a-InGaO (In:Ga = 1:2), O atom (neighbours Ga at 1.88 Å (which has 5 O), In at 2.16 Å (5 O), In at 2.20 Å (5 O), Ga at 2.20 Å (5 O); 1.39 Å from the defect) at an O vacancy (charge 0; the missing O was bonded to 2 In and 2 Ga; nearest metals In at 1.8 Å, Ga at 2.1 Å, Ga at 2.1 Å, In at 2.6 Å and Ga at 3.3 Å)
functional: r2SCAN ΔSCF
remark: not checked against measurements; a learned potential made the glass
core-electron binding energy shift ΔCEBE of O 1s from the O mean in the defect-free film: 0.20 eV

amorphous Ga-Zn oxide (Ga:Zn = 5:1), O atom (neighbours Ga at 1.89 Å (which has 4 O), Ga at 1.92 Å (5 O), Zn at 1.92 Å (4 O); H at 2.25 Å; 2.25 Å from the defect) at interstitial H (charge -1; as H on metal; nearest metals Ga at 1.6 Å, Ga at 1.7 Å, Ga at 2.8 Å, Ga at 3.0 Å and Ga at 3.1 Å)
functional: LAK ΔSCF on r2SCAN geometries
remark: not checked against measurements; a learned potential made the glass; usually not the lowest form at this charge; without the cell's charged background, about 0.2 eV higher per unit of positive charge
core-electron binding energy shift ΔCEBE of O 1s from the O mean in the defect-free film: -0.96 eV

amorphous In-Ga oxide (In:Ga = 1:1), O atom (neighbours Ga at 1.96 Å (which has 5 O), In at 2.11 Å (6 O), In at 2.19 Å (6 O), In at 2.27 Å (5 O); 2.09 Å from the defect) at an O vacancy (charge 0; the missing O was bonded to 2 In and 2 Ga; nearest metals Ga at 1.3 Å, In at 1.9 Å, In at 2.2 Å, Ga at 2.6 Å and Ga at 3.6 Å)
functional: HSE06 ΔSCF on r2SCAN geometries
remark: not checked against measurements; a learned potential made the glass
core-electron binding energy shift ΔCEBE of O 1s from the O mean in the defect-free film: -0.28 eV

a-InGaZnO (In:Ga:Zn = 2:1:3), O atom (neighbours In at 2.14 Å (which has 5 O), In at 2.24 Å (6 O), In at 2.26 Å (5 O), In at 2.30 Å (6 O)), defect-free, quenched sample 4
functional: r2SCAN ΔSCF
remark: not checked against measurements; a learned potential made the glass
core-electron binding energy shift ΔCEBE of O 1s from the O mean in the defect-free film: -0.08 eV

hexagonal La2O3 [P-3m1], N on O's site next to Zr on La's site, charge -2, on the O site with 6 La at 2.73 Å, atom: O with 3 La at 2.40 to 2.56 Å and 1 Zr at 2.41 Å, 2.4 Å from the defect
functional: HSE06 ΔSCF on r2SCAN geometries
remark: such values missed their lab check
O 1s XPS chemical shift vs. the equivalent site in the defect-free crystal: -0.51 eV
O 1s BE shift referenced to the mean over O sites in the pristine host: -0.38 eV

SiO2 on (001) silicon (model 3), O atom (bonded to 2 Si at 1.61 to 1.62 Å with an angle of 155°; 4.1 Å from the defect's centre; 0.3 Å into the amorphous SiO2 from the interface) at a Si vacancy with added 3 H (charge 0; spin moment 1 μB; 3.3 Å into the Si from the interface) in a stack
functional: r2SCAN ΔSCF on HSE06 geometries
remark: atoms' shifts narrowly missed their lab check; one small model of the interface; the mean of any spin-split line
O 1s core-level shift relative to the same atom in the defect-free structure: 0.02 eV

α-cristobalite SiO2(101) with 4.9 single silanols per nm², O atom (in CoHO2; bonded to O and Co; accepting an H bond from O) of the adsorbed product of the step O-Co(C5H5)* + H2O2 → O-Co(OOH)* + CpH (earlier: CoCp2 binds at O-H and loses Cp as CpH), coverage 0.61 per nm²
functional: HSE06 ΔSCF on r2SCAN+rVV10 geometries
remark: not checked against measurements; the product may have lower forms
O 1s binding energy shift relative to the O atom bonded to H and O in gas-phase H2O2: -3.05 eV

a-SiO2/a-InGaZnO4 stack (model 2), O atom (bonded to 1 H at 0.99 Å, 1 Zn at 1.98 Å and 1 In at 2.01 Å; bonded to the added H; 0.9 Å into the amorphous InGaZnO4 from the interface) at a Ga vacancy with added H (charge 0; 1.3 Å into the amorphous InGaZnO4 from the interface) in a stack
functional: PBEsol ΔSCF on HSE06 geometries
remark: atoms' shifts narrowly missed their lab check; one small model of the interface; includes a wider rearrangement of the stack; atoms move off their sites
O 1s core-level shift relative to the same atom in the defect-free structure: 0.54 eV
O 1s chemical shift due to initial-state effects, relative to the same atom in the defect-free system: 0.07 eV
screening part of the defect-induced O 1s core-level shift (same atom, with vs. without the defect): 0.47 eV

a-InGaZnO (In:Ga:Zn = 1:1:4), O atom (of those within 4 Å) whose 1s level changes most at interstitial H (charge -1)
functional: HSE06 ΔSCF on r2SCAN geometries
remark: not checked against measurements; a learned potential made the glass; without the cell's charged background, about 0.2 eV higher per unit of positive charge; some sites include a lasting rearrangement of the glass; most sites probably have a lower form
O 1s core-level shift (CLS) averaged over 24 sites and referenced to the mean O binding energy in the defect-free film: -0.39 eV
ΔBE(O 1s) relative to the O mean in the defect-free film (min of 24 sites): -1.24 eV
highest of 24 site-resolved oxygen 1s binding-energy shifts, with the oxygen mean in the defect-free film taken as zero: 0.86 eV
ΔEB(O 1s) averaged over the 3 sites with a first coordination shell of 1 Ga and 3 Zn, measured from the mean O value in the film without defects: 0.10 eV
O 1s ⟨ΔEb⟩ over the 3 sites with bonds to 1 In, 1 Ga and 1 Zn (zero at the mean O binding energy of the film without defects): -0.19 eV

a-InGaO (In:Ga = 1:5), hydroxyl's O at interstitial H (charge +1)
functional: LAK ΔSCF on r2SCAN geometries
remark: a learned potential made the glass; without the cell's charged background, about 0.2 eV higher per unit of positive charge; some sites include a lasting rearrangement of the glass
O 1s core-level shift (CLS) averaged over 32 sites and referenced to the mean O binding energy in the defect-free film: 1.42 eV
ΔBE(O 1s) relative to the O mean in the defect-free film (min of 32 sites): 0.27 eV
highest of 32 site-resolved oxygen 1s binding-energy shifts, with the oxygen mean in the defect-free film taken as zero: 2.10 eV
O 1s core-level shift (CLS) averaged over the 14 sites with 2 Ga as bonded neighbours and referenced to the mean O binding energy in the defect-free film: 1.56 eV
ΔEB(O 1s) averaged over the 5 sites with a first coordination shell of 2 In and 1 Ga, measured from the mean O value in the film without defects: 1.49 eV
ΔEB(O 1s) averaged over the 9 sites with a first coordination shell of 1 In and 1 Ga, measured from the mean O value in the film without defects: 1.12 eV

amorphous Ga-Zn oxide (Ga:Zn = 1:2), O atom (neighbours Ga at 1.82 Å (which has 4 O), Ga at 1.89 Å (4 O), Zn at 2.00 Å (4 O)), defect-free, quenched sample 5
functional: LAK ΔSCF on r2SCAN geometries
remark: not checked against measurements; a learned potential made the glass
core-electron binding energy shift ΔCEBE of O 1s from the O mean in the defect-free film: 0.29 eV

amorphous InGaZnO4 quenched at 3 K/ps, O atom (neighbours Ga at 1.77 Å (which has 3 O), Zn at 1.96 Å (4 O), In at 2.19 Å (5 O); 3.48 Å from the defect) at an O vacancy (charge +2; the missing O was bonded to 1 Ga and 2 Zn; nearest metals Zn at 2.2 Å, Ga at 2.7 Å, Zn at 2.8 Å, Zn at 3.0 Å and Ga at 3.5 Å)
functional: r2SCAN ΔSCF
remark: not checked against measurements; a learned potential made the glass; includes a lasting rearrangement of the glass; without the cell's charged background, about 0.2 eV higher per unit of positive charge
core-electron binding energy shift ΔCEBE of O 1s from the O mean in the defect-free film: 0.61 eV

a-InGaO (In:Ga = 2:1), O atom (neighbours Ga at 1.84 Å (which has 4 O), In at 2.08 Å (5 O), In at 2.19 Å (5 O); 2.13 Å from the defect) at an O vacancy (charge +2; the missing O was bonded to 2 In and 1 Ga; nearest metals Ga at 2.0 Å, In at 2.3 Å, In at 2.6 Å, Ga at 2.9 Å and Ga at 3.7 Å)
functional: LAK ΔSCF on r2SCAN geometries
remark: not checked against measurements; a learned potential made the glass; without the cell's charged background, about 0.2 eV higher per unit of positive charge
core-electron binding energy shift ΔCEBE of O 1s from the O mean in the defect-free film: 0.37 eV